Simulation summary

Task: estimate the DFT-LDA result for Ni₃B (space group Pnma) (+2.4% uniaxial strain along [010], other dimensions held).
Answer: average DOS within approximately ±0.4 eV of the Fermi level 0.905 states/eV per atom

Q: What does DFT (PBEsol) give for PtNi3Si4 (space group P4/mmm) (on the lattice of PtNi3Ge4)?
A: The average DOS within approximately ±0.2 eV of the Fermi level is 0.471 states/eV per atom.

Q: What does DFT (PBEsol) give for Li₄ScNbN₄ (space group P2/m) (-3% uniaxial strain along [100])?
A: The effective mass of electrons is 0.62 m0.

Q: What does r2SCAN meta-GGA give for TaNbSe2Te2 (space group P-6m2)?
A: The average DOS within approximately ±0.2 eV of the Fermi level is 0.981 states/eV per atom.